Simulation summary

formula, case, functional, remark, result
α-cristobalite SiO2(101) with 4.9 single silanols per nm², "reaction O-Nb(OEt)4* + H2O → O-Nb(OH)(OEt)3* + EtOH (co-reactant's ligand exchange; following O-H* + Nb(OEt)5 → O-Nb(OEt)4* + EtOH; the grafted Nb is bonded to one O and one OH of the surface), 1.63 nm² cell", transition-state theory on r2SCAN+rVV10, this method missed its lab check on barriers; the products lie above the transition state, log10 of the rate constant (s⁻¹) for reaction from the adsorbed state at 100 °C 10.2; log10 of the rate constant (s⁻¹) for reaction from the adsorbed state at 200 °C 10.7; log10 of the rate constant (s⁻¹) for reaction from the adsorbed state at 300 °C 11.0; log10 of the rate constant (s⁻¹) for reaction from the adsorbed state at 400 °C 11.2
splitting of surface-bound SiH₃CH₃ into surface-bound SiH₂CH₃ and H on the Ni/Si-terminated (111) face of NiSi already carrying 1.7 CH₂CHCH₂ adsorbates per square nanometer, A = 1.16 nm², rev-vdW-DF2, -, Si-H bond length in the transition state (breaking bond) 2.00 Å; magnitude of the imaginary frequency at the transition state in the rigid-slab approximation 210 1/cm; Bader charge on the adsorbate in the transition state (net) -0.03 e; ZPE correction to the forward barrier -0.04 eV